Computed values

Rh4SnBi (Pmn21) was studied in r2SCAN+rVV10, where its bulk modulus equals 187 GPa.